orthorhombic IrCoCu2Al4 (Cmm2), neutral Al_Co center, 32-site supercell
functional: DFT-PBE
mean outward shift of the defect site's first shell of neighbours: 0.053 Å
largest shift of a host atom: 0.233 Å

rhombohedral ordered AlP<sub>0.4</sub>As<sub>0.6</sub> (R3m)
functional: MACE-MPA-0+D3(BJ) (machine-learned potential)
remark: without LO-TO splitting
highest zone-center phonon: 436 cm⁻¹

hexagonal MoN (P6<sub>3</sub>/mmc), oxygen-on-nitrogen substitution (O<sub>N</sub>), O doping level: 6.25%
functional: DFT-PBE
lattice constant a: 2.862 Å
lattice constant c: 11.44 Å
mean distance from the doped site to its 6 nearest neighbours: 2.240 Å
change in volume per atom: 0.405 %

NaCl-type GaN(001), 12.8 Å thick layer
functional: r²SCAN+D3(BJ)
computed band gap: 0.45 eV
experiment: bulk GaN (adamantine): band gap 3.4 eV (300 K)

hexagonal ordered Hf<sub>0.5</sub>Zr<sub>1.5</sub>NbN<sub>3</sub> (P-6m2)
functional: DFT-PBEsol
elastic constant C33: 569.2 GPa
elastic constant C44: 138.1 GPa
Poisson's ratio (Hill average): 0.260

tetragonal Mn<sub>2</sub>IrAu(110) (P4/mmm), 5.9 Å thick layer
functional: DFT-PBEsol
remark: not the ground state
density of states within about 0.2 eV of the Fermi level: 1.076 states/eV per atom
spin polarisation near the Fermi level: 16.48 %
largest spin moment on one atom: 3.787 μB

zincblende GaAs(110), 10.0 Å thick layer
functional: PBE+D3(BJ)
electron affinity: 4.15 eV
experiment: electron affinity 4.07 eV (single crystal, (110) face, photoelectric threshold minus gap)

orthorhombic K<sub>2</sub>PdAs<sub>2</sub>(100) (Cmcm), 6.6 Å thick layer
functional: hybrid DFT (HSE06)
computed smallest direct gap: 1.335 eV

monoclinic Ge<sub>2</sub>Si (Pm), neutral interstitial oxygen atom (O<sub>i</sub>), periodic cell with 24 atoms
functional: vdW-DF-cx
computed widest gap near the Fermi level: 0.234 eV
computed gap between filled and empty levels: 0.234 eV

CdFeBr4, sheet
functional: DFT-PBE
magnetic moment: 0.67 μB per atom

triclinic In<sub>2</sub>Ga<sub>5</sub>As<sub>7</sub> (P1), neutral arsenic-on-gallium antisite (As<sub>Ga</sub>) (site 3 of 5), 28-atom cell, chemical potentials of the pure elements
functional: DFT (r2SCAN)
remark: doubtful: it includes the strain energy of another functional's geometry
formation energy: 2.05 eV

rhombohedral GaAlO<sub>3</sub> (R-3), cadmium-on-gallium substitution (Cd<sub>Ga</sub>), 1 in every 8 substituted
functional: DFT (LDA)
net spin moment of the cell: 0.999 μB
largest spin moment on one atom: 0.102 μB

trigonal ScIn<sub>2</sub>Al<sub>3</sub>N<sub>6</sub>(10-10) (P31m), 14.8 Å thick layer
functional: DFT-PBE
ionization energy: 5.36 eV

trigonal AuGaTe<sub>2</sub> (P3m1)
functional: PBE+D3(BJ)
density of states within about 0.2 eV of the Fermi level: 0.358 states/eV per atom

monoclinic HfTa<sub>2</sub>Nb<sub>4</sub>N<sub>7</sub> (C2/m), bismuth-on-tantalum substitution (Bi<sub>Ta</sub>), 1 in every 6 substituted
functional: DFT-PBE
lattice constant a: 10.40 Å
lattice constant b: 3.137 Å
lattice constant c: 9.698 Å
mean distance from the doped site to its 6 nearest neighbours: 2.374 Å
change in volume per atom: 2.816 %

Si-II, neutral interstitial oxygen atom (O<sub>i</sub>), periodic cell with 32 atoms
functional: DFT-PBEsol
remark: doubtful: the k-mesh, or the interpolation on it, may be too coarse
density of states within about 0.4 eV of the Fermi level: 0.371 states/eV per atom